{"formula": "Ag0.5K0.5NbO3/Ba0.5Sr0.5Sn0.25Ti0.75O3 heterostructure, (001) orientation, at the in-plane lattice constant of Ba0.5Sr0.5Sn0.25Ti0.75O3", "xc": "a dielectric-dependent hybrid + spin-orbit coupling", "VBO (Ag0.5K0.5NbO3 − Ba0.5Sr0.5Sn0.25Ti0.75O3) [eV]": 0.315, "calculated bandgap of Ag0.5K0.5NbO3 [eV]": 2.712, "calculated bandgap of Ba0.5Sr0.5Sn0.25Ti0.75O3 [eV]": 3.589}
{"formula": "Co2MnGe (100) [Fm-3m] on LaSF (001) [P4/nmm]", "xc": "r²SCAN+rVV10", "remark": "this method failed a lab check: work of separation", "interfacial work of separation [J m-2]": 2.51}